{"formula": "CaPtAgGe₂", "sg": "F222", "case": "on the lattice of SrPtAgGe2", "xc": "PBEsol+SOC", "near-Fermi-level density of states (DOS, window half-width ≈ 0.2 eV) [states/eV per atom]": 0.470}
{"formula": "YRu2P2", "sg": "I4/mmm", "xc": "HSE12s", "near-Fermi-level density of states (DOS, window half-width ≈ 0.2 eV) [states/eV per atom]": 0.265}
{"formula": "Hf4AlPb", "sg": "I422", "xc": "r2SCAN", "near-Fermi-level density of states (DOS, window half-width ≈ 0.2 eV) [states/eV per atom]": 0.553}
{"formula": "LaZr₂Ir₂", "sg": "I4/mmm", "case": "on the lattice of LaTa2Ir2", "xc": "LDA", "near-Fermi-level density of states (DOS, window half-width ≈ 0.2 eV) [states/eV per atom]": 0.684}
{"formula": "Zr₃TaC", "sg": "Pm3̄m", "xc": "TM", "near-Fermi-level density of states (DOS, window half-width ≈ 0.2 eV) [states/eV per atom]": 0.960}
{"formula": "ZrMo2C2", "sg": "Immm", "xc": "LDA", "near-Fermi-level density of states (DOS, window half-width ≈ 0.2 eV) [states/eV per atom]": 0.571}
{"formula": "B2 MnPd", "case": "+2% biaxial strain in the (110) plane, other dimensions held", "xc": "HISS", "remark": "not the ground state", "near-Fermi-level density of states (DOS, window half-width ≈ 0.2 eV) [states/eV per atom]": 0.335, "spin polarisation of the electronic states near the Fermi level [%]": -16.76, "largest on-site spin moment [μB]": 4.598, "E(ε) − E(0) [meV per atom]": 7.170, "mean in-plane stress (negative in compression) [GPa]": 4.219, "measured": "unstrained MnPd (CuAuI type, P4/mmm): ordered moment = 4.4 μB (for Mn, 298 K, neutron diffraction)"}
{"formula": "AuPt₂", "sg": "P3̄m1", "xc": "r2SCAN-L", "near-Fermi-level density of states (DOS, window half-width ≈ 0.2 eV) [states/eV per atom]": 1.221, "average electron speed at the Fermi level [10⁵ m/s]": 3.956}
{"formula": "NbCr₂Si", "sg": "Ama2", "case": "on the lattice of Ta2NbSi", "xc": "PBEsol", "remark": "doubtful", "near-Fermi-level density of states (DOS, window half-width ≈ 0.2 eV) [states/eV per atom]": 0.795, "spin polarisation of the electronic states near the Fermi level [%]": 8.32, "largest on-site spin moment [μB]": 1.178}
{"formula": "δ-AuSn", "sg": "P63/mmc", "xc": "r2SCAN", "near-Fermi-level density of states (DOS, window half-width ≈ 0.2 eV) [states/eV per atom]": 0.311, "average electron speed at the Fermi level [10⁵ m/s]": 11.87, "orientationally averaged unscreened plasma frequency [eV]": 7.427, "ab-plane unscreened plasma frequency [eV]": 7.623, "Drude plasma energy ħω_p along the c axis [eV]": 7.017, "bulk resistivity × MFP, directional mean [10⁻¹⁶ Ω m²]": 11.18}
{"formula": "ScZr₄TiSi₄", "sg": "P4/m", "xc": "HISS+SOC", "near-Fermi-level density of states (DOS, window half-width ≈ 0.2 eV) [states/eV per atom]": 0.549}
{"formula": "TiP", "sg": "P-6m2", "xc": "HSE06", "near-Fermi-level density of states (DOS, window half-width ≈ 0.2 eV) [states/eV per atom]": 0.210, "spin polarisation of the electronic states near the Fermi level [%]": 15.43, "largest on-site spin moment [μB]": 0.650}